Simulation summary

crystal, space group, functional, result
Cr₅Fe₆AlO₁₆, "Cm, No. 8", PBE+U, V/N 11 A^3/atom
Ti₃VWC₅, "R3m, No. 160", PET-OMAD-S (machine-learned potential), modulus of rigidity (Hill average) 159.9 GPa; VRH Young's modulus 401.8 GPa; stiffness matrix element C11 482.4 GPa; stiffness matrix element C12 152.8 GPa; stiffness matrix element C13 190.7 GPa; stiffness matrix element C33 442.2 GPa